crystal & case & functional & remark & ground-state intrinsic atomic orbital charge q_IAO of O [e] \\
\hline
SiO2 film on the Si(001) substrate in model 4 & O atom (bonded to 3 Si at 1.74 to 1.83 Å; 1.8 Å from the defect's centre; 6.1 Å into the amorphous SiO2 from the interface) at a Si dangling bond (backed by three O) (charge +1; 4.3 Å into the amorphous SiO2 from the interface) in a stack & HSE06 & one small model of the interface & -0.86 \\
La-doped HfO2/SiO2 dielectric stack on the (001) surface of silicon & O atom (bonded to 3 Hf at 2.04 to 2.18 Å; 0.9 Å into the amorphous HfO2 from the SiO2/HfO2 interface nearest the channel's upper face) in a stack & HSE06 & one small model of the interface & -0.81 \\